Simulation summary

Calculations on Si–C bond cleavage by H3PO4 in the low-k organosilicate cluster model Si(OSiH3)2(OH)-CH3 in aqueous solution (with 3 extra water molecules treated explicitly, 1 mol L⁻¹ etchant, direct pathway involving no adduct) with ωB97M-V/SMD//B3LYP-D4 (remark: this method missed its lab check) yield a Gibbs energy barrier at 25 °C (largest rise from the reactants or any minimum reached first) of 189.9 kJ/mol, a log10 of the Eyring rate per bond in s⁻¹ (25 °C, 1 mol/L of etchant) of -20.5 and a log10 of the second-order Eyring rate constant per bond in L mol⁻¹ s⁻¹ (25 °C, dilute limit) of -20.5.